Simulation summary

At the HSE06 level, CsRb2KH4 (P4/mmm, tetragonal) (under biaxial strain of -1.5% in the (001) plane) shows a strain normal to the (001) plane of 0.560 %.